Ge-doped GaSb (F-43m, 5.5×10²⁰ cm⁻³, 3.12% of Ga sites substituted), periodic dopant array, charge state q = 0, cell fixed to the undoped r2SCAN+rVV10 lattice, no SOC | TASK on r2SCAN geometries (remark: not checked against measurements) | EF − EC (rigid-band approximation, undoped host at the same electron concentration): 0.546 eV | DOS(EF) of the pristine host under equivalent rigid-band electron doping: 2.8e+21 per eV per cm³
S-doped AlP (F-43m, 3.8×10²⁰ cm⁻³, 1.56% of P sites substituted), periodic dopants in charge state q = 0, undoped lattice parameters from r2SCAN, w/o SOC | LAK on r2SCAN geometries (remark: not checked against measurements) | EF − EC (rigid-band approximation, undoped host at the same electron concentration): 0.214 eV | DOS(EF) of the pristine host under equivalent rigid-band electron doping: 2.9e+21 per eV per cm³
β-Ga2O3 (C2/m) with Ta on 2.5% of the Ga sites (9.5×10²⁰ cm⁻³), periodic array of neutral dopants, site beside 6 O, at the undoped r2SCAN lattice, site symmetry m, no spin-orbit coupling | LAK on r2SCAN geometries (remark: not checked against measurements) | Fermi energy measured from the bottom of the conduction band: 1.062 eV
MgZnO2, Pmc2₁ phase, with 12.5% of Mg replaced by Si (2.6 × 10^21 cm^-3), ordered alloy, periodically repeated neutral dopants, lattice constants fixed at the undoped r2SCAN values, no SOC | LAK on r2SCAN geometries (remark: not checked against measurements) | EF − EC (rigid-band approximation, undoped host at the same electron concentration): 2.173 eV | DOS(EF) of the pristine host under equivalent rigid-band electron doping: 5.2e+21 per eV per cm³
Ia-3 phase of In2O3 with molybdenum incorporated at 1.56% of its indium sites (4.8×10²⁰ dopants per cm³), r2SCAN cell dimensions of the dopant-free crystal, periodic neutral dopants on 6-coordinate sites with O ligands, local point group -3, spin-orbit effects excluded | LAK on r2SCAN geometries (remark: not checked against measurements; another form is close in energy, and other methods may prefer it; dopant states pin the Fermi level, so the carrier count is an estimate) | EF − EC (rigid-band approximation, undoped host at the same electron concentration): 0.402 eV | DOS(EF) of the pristine host under equivalent rigid-band electron doping: 5.8e+20 per eV per cm³
Si-substituted GaP (F-43m, Ga-site dopant fraction 6.25%, dopant concentration 1.5×10²¹ cm⁻³), periodic dopants in charge state q = 0, undoped lattice parameters from r2SCAN, w/o SOC | TASK on r2SCAN geometries (remark: not checked against measurements) | EF − EC (rigid-band approximation, undoped host at the same electron concentration): 0.314 eV | DOS(EF) of the pristine host under equivalent rigid-band electron doping: 9.7e+21 per eV per cm³
CdTe (F-43m) with In on 1.56% of the Cd sites (2.3×10²⁰ cm⁻³), periodic array of neutral dopants, at the undoped r2SCAN+rVV10 lattice, no spin-orbit coupling | r²SCAN (remark: not checked against measurements) | Fermi energy measured from the bottom of the conduction band in the dopant-free host with as many added electrons and a uniform neutralizing background: 0.779 eV
BN in the cubic F-43m structure with 3.12% of the B atoms replaced by Ge (2.7×10²¹ cm⁻³), periodic dopants in charge state q = 0, undoped lattice parameters from r2SCAN, w/o SOC | r²SCAN (remark: not checked against measurements) | EF − EC (rigid-band approximation, undoped host at the same electron concentration): 0.741 eV | DOS(EF) of the pristine host under equivalent rigid-band electron doping: 5.8e+21 per eV per cm³
Ga_Cd-doped wurtzite CdS (P63mc, 2.78% of Cd sites, 5.5×10²⁰ cm⁻³), periodic dopant array, charge state q = 0, cell fixed to the undoped r2SCAN+rVV10 lattice, no SOC | HSE06 on r2SCAN geometries (remark: not checked against measurements) | EF − EC (rigid-band approximation, undoped host at the same electron concentration): 0.954 eV | DOS(EF) of the pristine host under equivalent rigid-band electron doping: 1.2e+21 per eV per cm³
Ia-3 phase of In2O3 with phosphorus incorporated at 3.12% of its indium sites (9.5×10²⁰ dopants per cm³), r2SCAN cell dimensions of the dopant-free crystal, periodic neutral dopants on 6-coordinate sites with O ligands, local point group 2, spin-orbit effects excluded | LAK on r2SCAN geometries (remark: not checked against measurements) | Fermi energy measured from the bottom of the conduction band: 1.624 eV
SnO2 (P42/mnm) with P on 2.08% of the Sn sites (5.7×10²⁰ cm⁻³), periodic array of neutral dopants, at the undoped r2SCAN lattice, no spin-orbit coupling | TASK on r2SCAN geometries (remark: not checked against measurements) | EF − EC (rigid-band approximation, undoped host at the same electron concentration): 0.827 eV | DOS(EF) of the pristine host under equivalent rigid-band electron doping: 1.2e+21 per eV per cm³
Se-site-doped 2H-WSe2 (P63/mmc) with an atomic ratio Br/(Se + Br) of 2.08% (6.7×10²⁰ cm⁻³), layered bulk, neutral dopants in a periodic supercell, undoped r2SCAN+rVV10 lattice parameters, without SOC | TASK on r2SCAN+rVV10 geometries (remark: not checked against measurements; the sampled k-points may miss some valleys) | Fermi energy measured from the bottom of the conduction band in the dopant-free host with as many added electrons and a uniform neutralizing background: 0.131 eV
Zn2SnO4 (P4122) with 12.5% Ti substitution for Zn (3.1×10²¹ cm⁻³), periodic supercell, dopant charge state q = 0, site next to 6 O, undoped r2SCAN cell parameters, SOC not included | r²SCAN (remark: not checked against measurements; the Fermi level is uncertain) | Fermi energy measured from the bottom of the conduction band: 1.774 eV
MgZnO2, Pmc2₁ phase, with 12.5% of Mg replaced by Ce (2.6 × 10^21 cm^-3), ordered alloy, periodically repeated neutral dopants, lattice constants fixed at the undoped r2SCAN values, no SOC | HSE06 on r2SCAN geometries (remark: not checked against measurements) | Fermi energy measured from the bottom of the conduction band in the dopant-free host with as many added electrons and a uniform neutralizing background: 1.692 eV
Hf_Mg-doped MgZnO2 (Pmc2_1, 3.12% of Mg sites, 6.6×10^20 cm^-3), ordered alloy, periodically repeated neutral dopants, lattice constants fixed at the undoped r2SCAN values, no SOC | LAK on r2SCAN geometries (remark: not checked against measurements; the Fermi level is uncertain) | Fermi energy measured from the bottom of the conduction band: 1.083 eV
ZnO (P63mc) with Ge on 2.78% of the Zn sites (1.2×10²¹ cm⁻³), periodic array of neutral dopants, at the undoped r2SCAN lattice, site symmetry 3m, no spin-orbit coupling | LAK on r2SCAN geometries (remark: not checked against measurements; another form is close in energy, and other methods may prefer it; the Fermi level is uncertain) | Fermi energy measured from the bottom of the conduction band: 1.641 eV